dehydrated amorphous SiO2 with 1.4 free OH groups per nm² and strained, exposed Si atoms, reaction [C6H5N]H* + MoCl5 → [C6H5N]MoCl4* + HCl at a full inhibitor layer of aniline (bound by aniline → C6H6N* + H*; 1.4 per nm²), A = 1.45 nm², P = 10 Pa by transition-state theory on HSE06-D3(BJ)//r2SCAN+rVV10 (remark: not checked against measurements; its electronic state is in doubt; one patch of a glass that a learned potential made; the slab has a lower form; with estimated vibrations) => Arrhenius activation energy of the reaction from the adsorbed state (400 °C) 1.76 eV, log10 of the rate constant of the reaction from the adsorbed state in s⁻¹ (400 °C) 0.5, log10 of the reverse rate constant in s⁻¹ (400 °C) 3.1, log10 of the reaction probability per collision (400 °C) -9.8
CH3OH(a) → CH3O(a) + H(a) on the Ir(111) surface with a preadsorbed fluorine density of 13.6 atoms/nm², lateral cell area: 1.03 nm² by r2SCAN+rVV10//rev-vdW-DF2 (remark: the same calculation in rev-vdW-DF2 missed its lab check on clean surfaces' barriers) => activation barrier from the adsorbed reactant 1.91 eV, reverse activation barrier from the separately adsorbed products 0.65 eV, energy of the transition state less that on the clean surface, both relative to the gas -0.28 eV
InGaZnO4 quenched into the amorphous state at 270 K ps⁻¹, In atom (neighbours O at 2.02, 2.03, 2.15, 2.32 and 2.42 Å; nearest metal In at 3.12 Å; 2.77 Å from the defect) at an O vacancy (charge +1; the missing O was bonded to 3 In and 1 Ga; nearest metals In at 2.1 Å, In at 2.3 Å, Ga at 2.7 Å, In at 2.8 Å and In at 3.6 Å) by HSE06 on r2SCAN geometries (remark: not checked against measurements; a learned potential made the glass; it may ionize in a larger cell; this method's Ga and In couplings were 30 to 70% too small in two measured radicals; the isotropic part lacks core polarization; this form is never the stable one in HSE06) => isotropic ¹¹⁵In hyperfine coupling 221 MHz, principal ¹¹⁵In hyperfine value (smallest in size) 219 MHz, principal ¹¹⁵In hyperfine value (middle in size) 221 MHz, principal ¹¹⁵In hyperfine value (largest in size) 223 MHz
Ta(CH3O)2* → Ta(CH3O)* + CH3O* on Si-terminated TaSi2(10-12) by RPBE//rev-vdW-DF2 (remark: this method puts whole depositions too far uphill) => reaction energy (each species adsorbed separately) -0.15 eV
cobalt disilicide (Fm-3m), slip on (001) with slip vector [100], glide-plane interlayer distance 1.30 Å, biaxially stretched by 2% parallel to the slip plane by RPBE on r2SCAN geometries (remark: not checked against measurements) => unstable stacking fault energy (relaxed only along the normal) 1620 mJ/m²
Σ21 (111) twist grain boundary in rock-salt TiN by PBEsol + Landauer transport (remark: the same calculation in r2SCAN missed its lab check on pure metals' clean boundaries) => specific resistance 0.913 fΩ m², mean electron reflection probability 54.7 %, Landauer conductance per area 0.5987 ×10¹⁵ S/m²
amorphous InGaZnO_x (In/Ga/Zn molar ratio 1/3/2), In atom (neighbours O at 2.05, 2.06 and 2.21 Å; H at 1.73 Å; nearest metal Ga at 3.05 Å; 1.73 Å from the defect) at interstitial H (charge -1; as H on metal; nearest metals In at 1.7 Å, Zn at 1.9 Å, Ga at 2.3 Å, Ga at 2.9 Å and In at 3.3 Å) by LAK ΔSCF on r2SCAN geometries (remark: not checked against measurements; a learned potential made the glass; usually not the lowest form at this charge; without the cell's charged background, about 0.2 eV higher per unit of positive charge) => core-level In 3d binding-energy shift (relative to its element's mean in the defect-free film) 0.21 eV
surface dissociation step SiH3Cl* + * → SiH2Cl* + H* on Co/Si-terminated CoSi(100) by rev-vdW-DF2 (remark: not checked against measurements) => reaction energy (each species adsorbed separately) -0.18 eV
initially clean Si(100)-p(2×2) (asymmetric dimers) with 16.9 F/nm² added, recoil ejection of SiF3 from the surface, 1.18 nm² cell, 0 K, initial velocity along the outward normal given to the whole SiF3 unit, which is anchored by 1 Si-Si bond and whose Si sits 0.67 Å below the top atom by r²SCAN (remark: Bader's method divides the host's own bonds unreliably) => Bader charge of the kicked Si (before the kick) 2.33 e, mean Bader charge of the Si bonded to it (before the kick) 0.25 e
CH3CH2CH2CH2(ads) on Al-terminated CuAl2(001), θ phase by r2SCAN+rVV10//rev-vdW-DF2 (remark: the same calculation in rev-vdW-DF2 missed its lab check) => formation energy (against CH4(g) and H2(g)) 2.32 eV
anatase titanium dioxide, vanadium-for-titanium substitution, lowest-energy structure taken separately for each charge by r²SCAN (remark: not checked against measurements) => transition level above valence band (+1/0) 1.84 eV, pressure coefficient of the transition level's height above the valence band (+1/0) 4 meV/GPa, pressure coefficient of the transition level's depth below the conduction band (+1/0) -8 meV/GPa
gallium arsenide (F-43m), under uniaxial tension along [111], all other stress components relaxed by r²SCAN => volume change (at 1% tensile strain) 0.7 %, volume change (at 2.5% tensile strain) 1.7 %, volume change (at 5% tensile strain) 3.5 %, volume change (at 7.5% tensile strain) 5.4 %, volume change (at 10% tensile strain) 7.5 %, volume change (at 12.5% tensile strain) 9.6 %
clean (110) facet of Mo, reaction [C4H9S]* + Mo(MeCp)(CO)2(NO) → [C4H9S]Mo(MeCp)(CO)(NO)* + CO (Mo(MeCp)(CO)2(NO) = dicarbonyl(methylcyclopentadienyl)(nitrosyl)molybdenum) at a full inhibitor layer of butanethiol (bound by BuSH → C4H9S* + ½ H2; 5.9 per nm²), less one molecule per cell,, slab cell with a surface area of 1.54 nm² by optB88-vdW//r2SCAN+rVV10 (remark: not checked against measurements; from a constrained structure, not a true saddle; the top may be a constrained point on the way into the layer) => transition-state energy (relative to the separated reactants) 1.52 eV
gas-phase reaction Cd(NEt2)2 → Cd(NHEt)(NEt2) + C2H4 by PBE0-D3(BJ) => magnitude of the transition state's imaginary frequency 1240 cm-1, C-H distance in the transition state (breaking bond) 1.649 Å, N-C distance in the transition state (breaking bond) 1.537 Å, N-H distance in the transition state (forming bond) 1.173 Å
two H trapped at one O vacancy in amorphous In–Ga–O with an In:Ga cation ratio of 3:1, average over sites by HSE06 + transition-state theory with r2SCAN prefactors (remark: a learned potential made the glass; not checked against measurements; in r2SCAN it would probably ionise first at some sites) => log10 of the lowest-barrier hop's rate per second (charge 0, H moves among the metals, at 100 °C) 2.9, log10 of the lowest-barrier hop's rate per second (charge 0, H moves among the metals, at 250 °C) 5.8, log10 of the lowest-barrier hop's rate per second (charge 0, H moves among the metals, at 400 °C) 7.5
Mo_6 adsorbed on the (2×2) O(hcp)/Ru(0001) surface at 0.25 ML O coverage, non-reacted adsorption configuration by r2SCAN+rVV10 (remark: this method missed its lab check; a larger cell may hold a lower, longer shape; rests on an intact structure that is metastable against reacting with the surface; the slab's magnetism may be an artefact; the heaped form may be barely stable, or a saddle) => energy of the heaped or upright form less the flat-lying form 0.77 eV